DFT results

[LDA] Se (selenium) (space group P3121, trigonal), under biaxial strain of -0.75% in the (0001) plane (remark: doubtful: the gap is so narrow that the bands may be inverted): electron effective mass = 0.07 mₑ